Simulation summary

In experiments on BN (cubic, F-43m), the electron affinity is -0.3 eV. We ran HSE06@PBE on a sheet of r-BN in R3m (1 layer) and found that its E_vac − E_CBM is 0.98 eV.